{"formula": "(100) Ca1 Ge6 Mn4 surface", "sg": "I-42m", "case": "thickness t = 9.5 Å", "xc": "DFT-PBEsol", "average nearest-neighbor distance [Å]": 2.458, "distance between the top and bottom atomic planes of the slab [Å]": 8.720, "minimum atomic pair distance r_min [Å]": 2.276}
{"formula": "(100) K1 Na2 P1 surface", "sg": "Pmmn", "case": "thickness t = 4.9 Å", "xc": "evGW0@r²SCAN", "theoretical E_g [eV]": 1.61}
{"formula": "Cu1 Hf4 P1", "sg": "P4/mcc", "case": "Zn_Cu, 1 out of 4", "xc": "DFT-PBEsol", "DOS within ~0.4 eV of E_F [states/eV per atom]": 0.802}
{"formula": "(100) Ag2 Cu1 Sn1 surface", "sg": "Pmmn", "case": "thickness t = 4.6 Å", "xc": "DFT (r2SCAN)", "surface energy [J/m²]": 0.76}
{"formula": "Ge2 La3 Ni3", "sg": "Cmcm", "xc": "hybrid DFT (HSE06)", "DOS within ~0.4 eV of E_F [states/eV per atom]": 0.526}
{"formula": "Hf2Ti6C5", "sg": "Cm", "case": "neutral Ti-on-Hf antisite (4-fold site), 26-atom cell", "xc": "DFT (r2SCAN)", "DOS within ~0.4 eV of E_F [states/eV per atom]": 0.468}
{"formula": "CdHgZn2Te4", "sg": "Cm", "case": "Bi substituting for Hg, 1 in 4", "xc": "hybrid DFT (HSE06)", "substitutional energy [eV]": 1.83}
{"formula": "Pt4 S4 Se6 Ti1", "sg": "P3m1", "case": "Pt_Se^× (site 3 of 6), 45-atom cell, chemical potentials of the pure elements", "xc": "rev-vdW-DF2", "energy of formation [eV]": 0.81}
{"formula": "MgAu14Cu", "sg": "P4/mmm", "case": "Ag substituting for Au (site 4 of 5), 1 in 28", "xc": "hybrid DFT (HSE06)", "substitutional energy [eV]": 0.08}
{"formula": "(001) Ca1 Ge1 Pt1 surface", "sg": "P21/c", "case": "thickness t = 7.0 Å", "xc": "DFT (r2SCAN)", "DOS within ~0.2 eV of E_F [states/eV per atom]": 0.602}
{"formula": "Pb2SeTe", "sg": "Pmm2", "case": "Bi substituting for Se, 1 in 8", "xc": "DFT-PBEsol", "substitutional energy [eV]": 1.67}
{"formula": "Al4 Co1 Rh2", "sg": "P4/mmm", "xc": "r²SCAN+rVV10", "DOS within ~0.4 eV of E_F [states/eV per atom]": 0.430}
{"formula": "C15 NbCo2", "case": "W_Nb, 1 out of 8", "xc": "hybrid DFT (HSE06)", "DOS within ~0.4 eV of E_F [states/eV per atom]": 0.832}
{"formula": "(11-20) F3 Hg1 Na1 surface", "sg": "R3c", "case": "thickness t = 11.7 Å", "xc": "hybrid DFT (HSE06)", "surface energy [J/m²]": 0.28}
{"formula": "(001) Nb2 Ta1 W8 surface", "sg": "C2/m", "case": "thickness t = 13.7 Å", "xc": "DFT (r2SCAN)", "surface energy [J/m²]": 3.68}
{"formula": "Ge3S2I2", "sg": "C2/m", "case": "sheet, 1 layer", "xc": "HISS+SOC", "theoretical smallest valence-to-conduction band gap at the same k-point [eV]": 1.946}